We ran LAK on r2SCAN geometries on a Zn atom (bonded to 4 O; 3.51 Å from the defect) at an O vacancy (charge +2; the missing O was bonded to 1 In and 3 Zn; nearest metals Zn at 2.0 Å, Zn at 2.2 Å, Zn at 2.5 Å, In at 2.6 Å and In at 3.3 Å) in amorphous In-Zn oxide (In:Zn = 1:5) (remark: such values missed their lab check; a learned potential made the glass) and found that its QCC C_Q for Zn-67 is 36.4 MHz.